When Al1 Co1 Ru1 (space group I4mm) is calculated with MACE-MPA-0 (machine-learned potential), the shear modulus (Hill average) is 79.49 GPa, the Young's modulus (Hill average) is 203.4 GPa, the elastic constant C11 is 238.9 GPa, the elastic constant C12 is 80.28 GPa, the elastic constant C13 is 138.9 GPa and the elastic constant C33 is 188.1 GPa.
When calcium hydride (space group P4/nmm) is calculated with LDA, the shear modulus (Hill average) is 37.35 GPa, the Young's modulus (Hill average) is 89.79 GPa, the Poisson's ratio (Hill average) is 0.202, the longitudinal speed of sound in a polycrystal is 6.940 km/s, the transverse speed of sound in a polycrystal is 4.241 km/s and the elastic Debye temperature is 622.8 K.
When Mn6CO2 (space group P-31m) (at 10 GPa) is calculated with r2SCAN (remark: doubtful), the shear modulus (Hill average) is 59.91 GPa, the Young's modulus (Hill average) is 160.0 GPa, the elastic constant C11 is 273.1 GPa, the elastic constant C12 is 133.3 GPa, the elastic constant C13 is 110.8 GPa and the elastic constant C33 is 219.8 GPa.
We ran PET-OMat-S (machine-learned potential) on Mn1 Nb1 O3 (space group R-3c) and found that its shear modulus (Hill average) is 26.15 GPa, its Young's modulus (Hill average) is 74.68 GPa, its elastic constant C11 is 292.5 GPa, its elastic constant C12 is 153.9 GPa, its elastic constant C13 is 145.2 GPa and its elastic constant C33 is 168.2 GPa.
We ran SevenNet-l3i5 (machine-learned potential) on Al2 Co4 Ta1 Ti1 (space group P4/mmm) and found that its shear modulus (Hill average) is 34.23 GPa, its Young's modulus (Hill average) is 96.51 GPa, its elastic constant C11 is 263.7 GPa, its elastic constant C12 is 112.7 GPa, its elastic constant C13 is 170.1 GPa and its elastic constant C33 is 181.1 GPa.
When Ge1 Li1 Lu1 Pt1 (space group F-43m) (at the lattice parameters of LiLuNiGe) is calculated with r2SCAN, the shear modulus (Hill average) is 72.85 GPa, the Young's modulus (Hill average) is 193.8 GPa, the elastic constant C11 is 245.7 GPa, the elastic constant C12 is 163.1 GPa and the elastic constant C44 is 106.5 GPa.
We ran SevenNet-0 (machine-learned potential) on Sc2Ni3 (space group Cmce) and found that its shear modulus (Hill average) is 28.24 GPa, its Young's modulus (Hill average) is 78.12 GPa, its Poisson's ratio (Hill average) is 0.383, its longitudinal speed of sound in a polycrystal is 5.085 km/s, its transverse speed of sound in a polycrystal is 2.213 km/s and its elastic Debye temperature is 299.6 K.
We ran Stillinger-Weber (force field) on S1 Se2 Te3 Zn6 (space group Pm) and found that its shear modulus (Hill average) is 32.62 GPa, its Young's modulus (Hill average) is 86.08 GPa, its Poisson's ratio (Hill average) is 0.320, its longitudinal speed of sound in a polycrystal is 4.809 km/s, its transverse speed of sound in a polycrystal is 2.477 km/s and its elastic Debye temperature is 281.9 K.
We ran SevenNet-0 (machine-learned potential) on InSnO3 (space group P-31m) and found that its shear modulus (Hill average) is 18.56 GPa, its Young's modulus (Hill average) is 50.86 GPa, its elastic constant C11 is 131.1 GPa, its elastic constant C12 is 53.96 GPa, its elastic constant C13 is 37.97 GPa and its elastic constant C33 is 84.57 GPa.
We ran r2SCAN+D3(BJ) on alpha-O (space group C2/m) (started as C2/m) and found that its shear modulus (Hill average) is 1.70 GPa, its Young's modulus (Hill average) is 4.50 GPa, its largest spin moment on one atom is 0.659 μB and its Poisson's ratio (Hill average) is 0.319.
We ran PBEsol on Sr2CoGe (space group R3m) (on the lattice of Sr2IrGe) (remark: doubtful: differences from other cells or methods may come from unequal k-meshes, smearings or other settings) and found that its shear modulus (Hill average) is 10.79 GPa, its Young's modulus (Hill average) is 27.06 GPa, its elastic constant C11 is 58.74 GPa, its elastic constant C12 is 16.44 GPa, its elastic constant C13 is 3.14 GPa and its elastic constant C33 is 23.55 GPa.
When As1 Au5 Ni1 (space group P4/mmm) is calculated with HSE06 (remark: doubtful), the shear modulus (Hill average) is 22.12 GPa, the Young's modulus (Hill average) is 62.48 GPa, the Poisson's ratio (Hill average) is 0.412, the longitudinal speed of sound in a polycrystal is 3.144 km/s, the transverse speed of sound in a polycrystal is 1.216 km/s and the elastic Debye temperature is 157.4 K.
When pyrite-type silicon diphosphide (space group Pa-3) is calculated with SevenNet-0 (machine-learned potential), the shear modulus (Hill average) is 33.73 GPa, the Young's modulus (Hill average) is 89.83 GPa, the elastic constant C11 is 135.7 GPa, the elastic constant C12 is 65.55 GPa, the elastic constant C44 is 32.87 GPa and the Poisson's ratio (Hill average) is 0.332.
When FePdNi (space group I4mm) is calculated with MACE-MPA-0 (machine-learned potential), the shear modulus (Hill average) is 68.30 GPa, the Young's modulus (Hill average) is 180.6 GPa, the energy relative to the C2/m structure is 1.36 meV/atom, the Poisson's ratio (Hill average) is 0.322, the longitudinal speed of sound in a polycrystal is 5.251 km/s and the transverse speed of sound in a polycrystal is 2.690 km/s.
When Au1 C2 Rb1 (space group P4/mmm) is calculated with r2SCAN, the shear modulus (Hill average) is 16.96 GPa, the Young's modulus (Hill average) is 44.00 GPa, the elastic constant C11 is 26.35 GPa, the elastic constant C12 is 15.41 GPa and the elastic constant C13 is 0.55 GPa.
When Ca1 La1 Li1 S1 Se2 (space group Cmcm) is calculated with PET-MAD-S 1.6 (machine-learned potential), the shear modulus (Hill average) is 19.80 GPa, the Young's modulus (Hill average) is 52.02 GPa, the Poisson's ratio (Hill average) is 0.314, the longitudinal speed of sound in a polycrystal is 4.167 km/s, the transverse speed of sound in a polycrystal is 2.170 km/s and the elastic Debye temperature is 248.1 K.
We ran MACE-MPA-0 (machine-learned potential) on MnCr2GeSe6 (space group R3) and found that its shear modulus (Hill average) is 27.50 GPa, its Young's modulus (Hill average) is 71.09 GPa, its elastic constant C11 is 98.34 GPa, its elastic constant C12 is 39.86 GPa, its elastic constant C13 is 40.98 GPa and its elastic constant C33 is 76.75 GPa.
We ran PBEsol on Al1 Ga1 In1 O6 Sc1 (space group R3) and found that its shear modulus (Hill average) is 81.51 GPa, its Young's modulus (Hill average) is 205.6 GPa, its elastic constant C11 is 338.6 GPa, its elastic constant C12 is 161.0 GPa and its elastic constant C13 is 57.72 GPa.
When C1 Hf1 N3 V3 (space group P4/mmm) is calculated with PET-OMat-S (machine-learned potential), the shear modulus (Hill average) is 165.7 GPa, the Young's modulus (Hill average) is 407.3 GPa, the elastic constant C11 is 565.5 GPa, the elastic constant C12 is 120.0 GPa, the elastic constant C13 is 103.1 GPa and the elastic constant C33 is 482.1 GPa.
We ran r2SCAN on F6 Fe1 Rb1 (space group R-3) (at the lattice parameters of KFeF6) and found that its shear modulus (Hill average) is 14.34 GPa, its Young's modulus (Hill average) is 38.08 GPa, its elastic constant C11 is 67.40 GPa, its elastic constant C12 is 25.30 GPa, its elastic constant C13 is 15.17 GPa and its elastic constant C33 is 86.87 GPa.
We ran PBEsol on KHCl2 (space group R-3m) and found that its shear modulus (Hill average) is 2.13 GPa, its Young's modulus (Hill average) is 6.04 GPa, its elastic constant C11 is 14.11 GPa, its elastic constant C12 is 9.28 GPa and its elastic constant C13 is 10.67 GPa.
When O6 Pd2 Zr1 (space group P-31m) is calculated with MACE-MPA-0+D3(BJ) (machine-learned potential), the shear modulus (Hill average) is 72.45 GPa, the Young's modulus (Hill average) is 193.1 GPa, the elastic constant C11 is 299.1 GPa, the elastic constant C12 is 156.0 GPa, the elastic constant C13 is 161.7 GPa and the elastic constant C33 is 206.7 GPa.
When hafnium diselenide (space group Pnma) is calculated with r2SCAN+D3(BJ), the shear modulus (Hill average) is 27.94 GPa, the Young's modulus (Hill average) is 75.95 GPa, the Poisson's ratio (Hill average) is 0.359, the longitudinal speed of sound in a polycrystal is 3.728 km/s and the transverse speed of sound in a polycrystal is 1.749 km/s.
We ran r2SCAN on Sr3NbN3 (space group Cmcm) and found that its shear modulus (Hill average) is 38.92 GPa, its Young's modulus (Hill average) is 99.21 GPa, its Poisson's ratio (Hill average) is 0.275, its longitudinal speed of sound in a polycrystal is 5.173 km/s and its transverse speed of sound in a polycrystal is 2.883 km/s.
When F6 Ir1 Li1 Rb1 (space group P312) is calculated with PBEsol, the shear modulus (Hill average) is 10.11 GPa, the Young's modulus (Hill average) is 26.90 GPa, the elastic constant C11 is 39.10 GPa, the elastic constant C12 is 20.80 GPa, the elastic constant C13 is 18.83 GPa and the elastic constant C33 is 42.04 GPa.
When Co1 Ni3 (space group I4/mmm) (at the lattice parameters of PtNi3) is calculated with PET-OMat-S (machine-learned potential), the shear modulus (Hill average) is 65.31 GPa, the Young's modulus (Hill average) is 165.3 GPa, the elastic constant C11 is 174.1 GPa, the elastic constant C12 is 87.85 GPa, the elastic constant C13 is 90.17 GPa and the elastic constant C33 is 173.8 GPa.
We ran rev-vdW-DF2 on zirconium diselenide (space group R-3m) and found that its shear modulus (Hill average) is 14.89 GPa, its Young's modulus (Hill average) is 38.52 GPa, its elastic constant C11 is 103.7 GPa, its elastic constant C12 is 21.87 GPa, its elastic constant C13 is 9.17 GPa and its elastic constant C33 is 34.66 GPa.
When Li2 Mg1 S4 Si1 (space group Aem2) is calculated with PET-OMat-S (machine-learned potential), the shear modulus (Hill average) is 13.72 GPa, the Young's modulus (Hill average) is 35.83 GPa, the highest zone-centre vibration of the computed cell is 595.8 cm⁻¹, the energy relative to the I-42m order is 149.9 meV/atom, the Poisson's ratio (Hill average) is 0.306 and the longitudinal speed of sound in a polycrystal is 5.054 km/s.
We ran MACE-MPA-0 (machine-learned potential) on delta-molybdenum monocarbide and found that its shear modulus (Hill average) is 130.5 GPa, its Young's modulus (Hill average) is 347.3 GPa, its energy relative to the WC type structure is 251.2 meV/atom, its Poisson's ratio (Hill average) is 0.331, its longitudinal speed of sound in a polycrystal is 7.712 km/s and its transverse speed of sound in a polycrystal is 3.878 km/s. When MoC (phase not stated) is measured, the Poisson's ratio is 0.2038 (298 K, sample density 7.60 g/cm3, not fully dense).
We ran EAM (force field) on Fe3 Ni1 (space group Cmmm) (remark: doubtful: it relaxed to a cell whose proportions differ from the given one's by over 8%) and found that its shear modulus (Hill average) is 61.03 GPa, its Young's modulus (Hill average) is 162.1 GPa, its energy relative to the R-3m structure is 4.11 meV/atom, its Poisson's ratio (Hill average) is 0.328, its longitudinal speed of sound in a polycrystal is 5.439 km/s and its transverse speed of sound in a polycrystal is 2.753 km/s.
When SnGe12C3 (space group Pm) is calculated with PET-OMat-S (machine-learned potential), the shear modulus (Hill average) is 40.18 GPa, the Young's modulus (Hill average) is 101.6 GPa, the Poisson's ratio (Hill average) is 0.265, the Vickers hardness (empirical estimate) is 6.067 GPa, the longitudinal speed of sound in a polycrystal is 4.802 km/s and the transverse speed of sound in a polycrystal is 2.716 km/s.
We ran MACE-MPA-0 (machine-learned potential) on Be3 Hg3 Se1 Te5 (space group P3m1) and found that its shear modulus (Hill average) is 17.15 GPa, its Young's modulus (Hill average) is 45.92 GPa, its elastic constant C11 is 68.00 GPa, its elastic constant C12 is 34.62 GPa, its elastic constant C13 is 30.54 GPa and its elastic constant C33 is 105.6 GPa.